Simulation summary

revPBE gives an isolated sheet of VZrSe4 (+3.6% in-plane biaxial strain) a WF of 5.67 eV.

PW91 predicts that an isolated sheet of Mn2P2S3Te3 (+4% in-plane biaxial strain) (remark: doubtful) has a WF of 4.95 eV.

GGA-PBEsol predicts that an isolated sheet of HfTiS2Se2 (+2% in-plane biaxial strain) has a WF of 5.57 eV.

r²SCAN gives an isolated sheet of SrHfTe6 (+4% in-plane biaxial strain) (remark: doubtful) a WF of 5.49 eV.

vdW-DF-cx gives a sheet of ZrSeTe a WF of 4.90 eV.

GGA-PBE gives an isolated sheet of MoSnS4 (keeping the ZrSnS4 lattice) a WF of 5.80 eV.

GGA-PBE predicts that an isolated sheet of TaWSe4 has a WF of 5.38 eV.

GGA-PBE predicts that an isolated sheet of TiZrTaSe6 (keeping the HfZrTaSe6 lattice) has a WF of 5.09 eV.